First-principles data

Q: What does r2SCAN meta-GGA give for monoclinic CsK(H6TeO6)(SO4) [No. 14]?
A: The elastic tensor component C11 is 41.0 GPa, the elastic tensor component C12 is 23.1 GPa, the elastic tensor component C13 is 28.1 GPa, the elastic tensor component C22 is 35.7 GPa, the elastic tensor component C23 is 20.8 GPa and the elastic tensor component C33 is 44.0 GPa.

Q: What does r2SCAN meta-GGA give for tetragonal Mg4RhAg3 [No. 123]?
A: The Fermi-level density of states is 0.28 per eV per atom.

Task: estimate the r2SCAN meta-GGA result for WMn2Ni9 [P4/mmm].
Answer: bulk modulus K 208 GPa

Task: estimate the r2SCAN meta-GGA result for tetragonal NbRh8 [No. 139].
Answer: bulk modulus K 272 GPa